Computed values

With LDA, we obtain for Ti<sub>3</sub>HfSi<sub>8</sub> (space group Amm2) a near-Fermi-level density of states (DOS, window half-width ≈ 0.4 eV) of 0.294 states/eV per atom. With PBEsol, we obtain for TiVO4 (space group P-421m) (-1.5% uniaxial strain along [110]) a near-Fermi-level density of states (DOS, window half-width ≈ 0.4 eV) of 0.384 states/eV per atom, a spin polarization near E<sub>F</sub> of 82.49 %, a maximum atom-resolved spin moment of 0.787 Bohr magnetons, an E<sub>strain</sub> of 2.636 meV atom⁻¹ and a uniaxial stress (tension positive) of -5.759 GPa. Calculations on AlIn<sub>6</sub>P<sub>5</sub>As<sub>2</sub> (space group I4mm) with LAK yield a near-Fermi-level density of states (DOS, window half-width ≈ 0.4 eV) of 0.352 states/eV per atom. Calculations on WTiS<sub>2</sub>Se<sub>2</sub> (space group P3m1) with LDA yield a near-Fermi-level density of states (DOS, window half-width ≈ 0.4 eV) of 0.267 states/eV per atom. Calculations on Sn<sub>5</sub>Ge (space group Cm) ((010) in-plane biaxial strain of +3.6%, no out-of-plane cell relaxation) with PBEsol yield a near-Fermi-level density of states (DOS, window half-width ≈ 0.4 eV) of 0.145 states/eV per atom, an E<sub>strain</sub> of 24.35 meV atom⁻¹ and a ⟨σ<sub>∥</sub>⟩ (tension positive) of 3.038 GPa. With PBE, we obtain for CoSe (space group Cmcm) (under biaxial strain of +2% in the (001) plane) a near-Fermi-level density of states (DOS, window half-width ≈ 0.4 eV) of 0.940 states/eV per atom, a maximum atom-resolved spin moment of 0.981 Bohr magnetons, an E<sub>strain</sub> of 5.446 meV atom⁻¹ and a ⟨σ<sub>∥</sub>⟩ (tension positive) of 3.188 GPa. With PBE, we obtain for CrW<sub>3</sub>O<sub>12</sub> (space group P4/mmm) a near-Fermi-level density of states (DOS, window half-width ≈ 0.4 eV) of 0.294 states/eV per atom. With revPBE, we obtain for hexagonal NiMg<sub>2</sub> ((10-10) in-plane biaxial strain of +2.4%, no out-of-plane cell relaxation) a near-Fermi-level density of states (DOS, window half-width ≈ 0.4 eV) of 0.543 states/eV per atom. With LDA, we obtain for MoWV<sub>2</sub>S<sub>8</sub> (space group P-6m2) a near-Fermi-level density of states (DOS, window half-width ≈ 0.4 eV) of 0.406 states/eV per atom and a maximum atom-resolved spin moment of 0.005 Bohr magnetons. With LDA, we obtain for Mo<sub>5</sub>HfN<sub>6</sub> (space group P-31m) a near-Fermi-level density of states (DOS, window half-width ≈ 0.4 eV) of 0.478 states/eV per atom. With PBE, we obtain for WTaS<sub>4</sub> (space group P-3m1) (remark: doubtful) a near-Fermi-level density of states (DOS, window half-width ≈ 0.4 eV) of 0.319 states/eV per atom. With vdW-DF, we obtain for Zr4Hf3N7 (space group C2/m) (+3% biaxial strain in the (001) plane, other dimensions held) a near-Fermi-level density of states (DOS, window half-width ≈ 0.4 eV) of 0.316 states/eV per atom. With PBE+U, we obtain for Cu<sub>5</sub>In<sub>3</sub>O<sub>4</sub> (space group C2/m) a near-Fermi-level density of states (DOS, window half-width ≈ 0.4 eV) of 0.189 states/eV per atom. With WC, we obtain for CuZr<sub>5</sub>Sb<sub>3</sub> (space group P6<sub>3</sub>/mcm) a near-Fermi-level density of states (DOS, window half-width ≈ 0.4 eV) of 0.618 states/eV per atom. Calculations on Pt<sub>2</sub>Sr<sub>3</sub>S<sub>7</sub> (space group C2/m) (at a pressure of 1 GPa) with rev-vdW-DF2 (remark: doubtful) yield a near-Fermi-level density of states (DOS, window half-width ≈ 0.4 eV) of 0.465 states/eV per atom. With PBEsol, we obtain for NbFePb<sub>2</sub>O<sub>6</sub> (space group Fm-3m) (↑↓↑↓ spin stacking of (001) planes) (remark: doubtful) a near-Fermi-level density of states (DOS, window half-width ≈ 0.4 eV) of 0.357 states/eV per atom. With GFN1-xTB (tight binding), we obtain for NbW3S7Se (space group Pm) (+1% biaxial strain in the (001) plane) (remark: doubtful: the average over energy may be far from the value at the Fermi level itself, and can even change the other way) a near-Fermi-level density of states (DOS, window half-width ≈ 0.4 eV) of 0.330 states/eV per atom. Calculations on Mo<sub>2</sub>WNbS<sub>8</sub> (space group P-6m2) with PBE+D3(BJ) yield a near-Fermi-level density of states (DOS, window half-width ≈ 0.4 eV) of 0.187 states/eV per atom. Calculations on CoMo3 (space group R-3m) with PBE (remark: not the ground state) yield a near-Fermi-level density of states (DOS, window half-width ≈ 0.4 eV) of 1.204 states/eV per atom and a maximum atom-resolved spin moment of 1.417 Bohr magnetons. Calculations on LaO (space group R3m) with PBE (remark: doubtful) yield a near-Fermi-level density of states (DOS, window half-width ≈ 0.4 eV) of 1.304 states/eV per atom. Calculations on InB2As2P (space group P3m1) with PBEsol yield a near-Fermi-level density of states (DOS, window half-width ≈ 0.4 eV) of 0.267 states/eV per atom. Calculations on Sc3Co2Ge3 (space group Cmcm) (+2% biaxial strain in the (001) plane) with r2SCAN yield a near-Fermi-level density of states (DOS, window half-width ≈ 0.4 eV) of 0.624 states/eV per atom, an E<sub>strain</sub> of 8.664 meV atom⁻¹ and a ⟨σ<sub>∥</sub>⟩ (tension positive) of 4.282 GPa. With PBEsol, we obtain for CoAgAl2 (space group P4/mmm) (no spin) a near-Fermi-level density of states (DOS, window half-width ≈ 0.4 eV) of 0.471 states/eV per atom and an E − E(FM start) of 19.31 meV per Co atom. Calculations on Fe<sub>2</sub>PCl (space group P4mm) (constrained to the Mn<sub>2</sub>PCl lattice) with PBE yield a near-Fermi-level density of states (DOS, window half-width ≈ 0.4 eV) of 1.094 states/eV per atom and a maximum atom-resolved spin moment of 1.919 Bohr magnetons. Calculations on BiIn (space group Pmmn) with PBE+D4 yield a near-Fermi-level density of states (DOS, window half-width ≈ 0.4 eV) of 0.482 states/eV per atom, an arithmetic mean of the Voigt and Reuss shear moduli of 18.52 GPa, a Young's modulus (Voigt–Reuss–Hill average) of 49.26 GPa, a ν<sub>H</sub> of 0.330, a longitudinal wave speed c<sub>L</sub> in a polycrystal of 2.838 km s⁻¹ and an aggregate shear-wave velocity V<sub>S</sub> of 1.430 km s⁻¹. Calculations on Ti<sub>3</sub>Hf<sub>5</sub>N<sub>8</sub> (space group C2/m) (+5.4% shear, axes [010] and [001]) with AM05 yield a near-Fermi-level density of states (DOS, window half-width ≈ 0.4 eV) of 0.351 states/eV per atom. Calculations on Sn3ReS4Se4 (space group P3m1) (at 4 GPa) with PBE+D3(BJ) yield a near-Fermi-level density of states (DOS, window half-width ≈ 0.4 eV) of 0.381 states/eV per atom. Calculations on Sc2Bi2AsCl (space group P3m1) with optB88-vdW yield a near-Fermi-level density of states (DOS, window half-width ≈ 0.4 eV) of 0.764 states/eV per atom. With PBEsol, we obtain for GeSi<sub>2</sub>Sb<sub>4</sub> (space group P2<sub>1</sub>/m) a near-Fermi-level density of states (DOS, window half-width ≈ 0.4 eV) of 0.326 states/eV per atom. With PBE+D3(BJ), we obtain for W4SeTe7 (space group Pm) (+1.5% biaxial strain in the (001) plane) a near-Fermi-level density of states (DOS, window half-width ≈ 0.4 eV) of 0.306 states/eV per atom, an E<sub>strain</sub> of 5.569 meV atom⁻¹ and a ⟨σ<sub>∥</sub>⟩ (tension positive) of 2.437 GPa. With PBEsol, we obtain for TaVGe<sub>4</sub> (space group Pmc2<sub>1</sub>) (uniaxial [001] strain of +2%, laterally clamped) a near-Fermi-level density of states (DOS, window half-width ≈ 0.4 eV) of 0.576 states/eV per atom, an E<sub>strain</sub> of 4.676 meV atom⁻¹ and a uniaxial stress (tension positive) of 4.869 GPa. Calculations on TiWN2 (space group P3m1) with PBEsol yield a near-Fermi-level density of states (DOS, window half-width ≈ 0.4 eV) of 0.363 states/eV per atom and an energy measured from that of the P-6m2 ordering with an unlike-pair fraction of 8% of -96.68 meV atom⁻¹.